r2SCAN on r2SCAN+rVV10 geometries run on fluorinated monoclinic HfO2(-111), with 18.3 F per nm², intact adsorbed HNMe2, coverage 0.76 per nm² (remark: the surface is metastable, as it has a lower form; a bond of the surface opens) finished: adsorbate-induced VL shift vs. the surface before adsorption = -0.67 eV